Calculated properties

Mo(110) with 3.6 F per nm² on its terrace, etch step *MoF3 + *F → MoF4(g) (the Mo is an adatom, and takes F from the terrace), 1.12 nm² cell | r2SCAN+rVV10 (remark: not checked against measurements; the open-shell product is less sure) | overall energy barrier, desorption included (largest energy rise from any state to any later state): 4.39 eV
N out-diffusion at Si-terminated IrSi(011), axes b < a < c, 1.3 N atoms/nm², from its most stable site 2.15 to 4.3 Å deep to that up to 2.15 Å deep | BEEF-vdW on rescaled rev-vdW-DF2 geometries (remark: not checked against measurements; a whole plane shifted sideways, so it may depend on the slab's size) | overall activation barrier E$_a$ (not ZPE-corrected): 1.23 eV